Within HSE06, K2Si3O7 (space group Cmc21) is found to have a theoretical band gap of 6.25 eV.
Within the study of doping limits (r²SCAN+rVV10, against HSE06's band edges), AgGaTeSe (space group I212121) is found to have a n-type doping limit below the conduction-band bottom of 0.45 eV and a p-type doping limit above the valence-band top of -0.07 eV.
Within r²SCAN, half-Heusler HfRhSb (space group F-43m) is found to have a volume of 20.4 Å³/atom.
Ca2BeSb2 (100) (space group I-42d) was studied in r²SCAN, where its ionization potential equals 3.92 eV.